{"formula": "cubic BN", "case": "H_i–V_B center, charge 0, spin 1, about C3v symmetry", "xc": "PBEsol on HSE06 geometries", "remark": "such values missed their lab check; not corrected for spin contamination", "zero-field splitting D (spin-spin part only) [MHz]": 3047, "size of the zero-field splitting E (spin-spin part only) [MHz]": 0.00}